{"formula": "alpha-quartz SiO2", "sg": "P3221, #154", "case": "carbon incorporated on the oxygen sublattice (C_O), μ_tot(q = +1) = 1 μB, μ_tot(q = 0) = 2 μB, q = +1 in a metastable atomic configuration", "xc": "DD-r2SCAN + one-dimensional multiphonon theory with HSE06 coupling", "remark": "one charge is never the lowest (negative U); such values missed their lab check badly, and real capture can be far faster", "hole-capture cross section of the 0 charge state at 300 K, direct multiphonon process [cm²]": 8.1e-21}
{"formula": "amorphous multicomponent oxide with In, Ga and Zn cations in a mole ratio of 1:1:2", "case": "Ga atom (bonded to 4 O at 1.84 to 1.88 Å), melt-quench model no. 6, without defects", "xc": "r²SCAN", "remark": "such values missed their lab check; a learned potential made the glass; the sign means little, as η is near 1", "⁷¹Ga quadrupolar coupling constant C_Q [MHz]": -10.6, "asymmetry ηQ of the quadrupole coupling tensor": 1}